When Ba₂AgLiTe₂F₂ (P4̄m2) is calculated with GW (G0W0 from HSE06), the absorption edge at α = 10 μm⁻¹ is 4.159 eV, the reflectivity R(λ = 589 nm) is 15.30 %, the refractive index n (λ = 589 nm) is 2.285, the 589 nm extinction coefficient is 0.000, the refractive index n (λ = 193 nm) is 2.043 and the 193 nm extinction coefficient is 2.153.